Calculated properties

compound; space group; system; theory; remark; hole mass (harmonic mean over directions) [m_e]
GeSi₃O₈; P3; -0.8% uniaxial strain along [0001]; PBE+D3(BJ); -; 1.924
ZrSi₃O₈; Fmm2; -; PBE; doubtful; 1.996